Calculated properties

With transition-state theory on r²SCAN+rVV10, we obtain for the reaction CH3O3S* + H2O → MeSO3H + OH* at a full inhibitor layer of methanesulfonic acid (bound by MeSO3H + NH2* → CH3SO3* + NH3; 3.4 per nm²) on non-crystalline Si3N4 with 4.3 surface NH2 and 4.3 surface NH per square nanometer (surface cell area 1.16 nm², p = 10 Pa) (remark: this method missed its lab check on layers' densities and losses; its edge-sharing tetrahedra may be unusually reactive; one patch of a glass that a learned potential made; the slab has a lower form) a log10[k_des(product) (s⁻¹)] at 250 °C of 7.0 and a log10 of the reaction probability at 250 °C of -15.1.